First-principles data

rubidium pentafluoroantimonate in Cmcm, magnesium incorporated on the antimony sublattice, 1-in-4 replacement by HSE06 hybrid DFT => calculated width of the largest electronic gap close to E_F 3.354 eV, calculated HOMO-LUMO gap 1.888 eV, total magnetization of the cell 1 Bohr magnetons, largest local spin magnetic moment μ_spin 0.205 Bohr magnetons
CuInSiTe4 in I-4, S substituting for Te, 1 in 20 by DFT (PBEsol) => calculated width of the largest electronic gap close to E_F 0.903 eV, calculated HOMO-LUMO gap 0.903 eV
Cu6Zn3Sn3S8Se4 in Cm, P substituting for Se (site 4 of 4), 12.5% P by HSE06 hybrid DFT => calculated width of the largest electronic gap close to E_F 0.800 eV, calculated HOMO-LUMO gap 0.000 eV
Mn2MgP2O8F2 in P-1, silicon incorporated on the phosphorus sublattice, 1-in-4 replacement by DFT (PBEsol) (remark: doubtful) => calculated width of the largest electronic gap close to E_F 0.500 eV
rubidium thallium sulfide RbTlS5 in Cm, tellurium incorporated on the sulfur sublattice (site 3 of 3), 1-in-20 replacement by HSE06 hybrid DFT => calculated width of the largest electronic gap close to E_F 2.345 eV, calculated HOMO-LUMO gap 2.345 eV
potassium dichloroiodate in C2/c, neutral potassium self-interstitial, 32-atom host supercell by WC => calculated width of the largest electronic gap close to E_F 1.508 eV, calculated HOMO-LUMO gap 0.000 eV
mercury zinc selenide HgZn5Se6 in R3, neutral antisite mercury on the selenium sublattice (site 3 of 4), 24-atom host supercell by DD-r²SCANH (remark: doubtful: the moment doesn't fit the electron count, so bands are partly filled on this k-mesh) => calculated width of the largest electronic gap close to E_F 1.241 eV, calculated HOMO-LUMO gap 0.000 eV, total magnetization of the cell 1.5 Bohr magnetons, largest local spin magnetic moment μ_spin 0.195 Bohr magnetons
Sr2PdTeO6 in C2/m by mBJ => calculated width of the largest electronic gap close to E_F 2.401 eV, calculated HOMO-LUMO gap 2.401 eV
strontium gold oxide SrAuO2 in C2/m, neutral oxygen vacancy (5-fold site), 24-atom host supercell by GW (G0W0 from r²SCAN) => calculated width of the largest electronic gap close to E_F 2.807 eV, calculated HOMO-LUMO gap 2.807 eV
cesium lithium iodide Cs2Li3I5 in C2/m, tellurium incorporated on the iodine sublattice (3-fold site), 20% Te substitution by r2SCAN meta-GGA => calculated width of the largest electronic gap close to E_F 2.984 eV, calculated HOMO-LUMO gap 0.828 eV
barium orthovanadate in R-3m, sodium incorporated on the barium sublattice (6-fold site), 1-in-6 replacement by HSE06 hybrid DFT => calculated width of the largest electronic gap close to E_F 4.644 eV, calculated HOMO-LUMO gap 0.000 eV, total magnetization of the cell 1 Bohr magnetons, largest local spin magnetic moment μ_spin 0.314 Bohr magnetons [experiment: undoped Ba3V2O8 (rhombohedral, R-3m): optical gap = 4.0 eV (fundamental absorption boundary, optical absorption)]
SrZnC2O6 in R-3, S substituting for O, 1 in 24 by DFT (PBEsol) => calculated width of the largest electronic gap close to E_F 3.368 eV, calculated HOMO-LUMO gap 3.368 eV